Calculated properties

## monoclinic bismuth tribromide (#12), biaxially strained by -0.5% in the (001) plane
hybrid DFT (HSE06) results
calculated band gap: 3.49 eV

## orthorhombic AlScN$_2$ (#26), uniaxially strained by +0.75% along [010]
DFT-PBEsol results
remark: doubtful
uniaxial stress, positive in tension: 0.834 GPa

## cubic Au$_3$CuI$_4$ (#215)
DFT (r2SCAN) results
mean electron effective mass: 0.06 electron masses

## β-SrGeP$_2$O$_8$
B1WC results
calculated smallest direct gap: 6.399 eV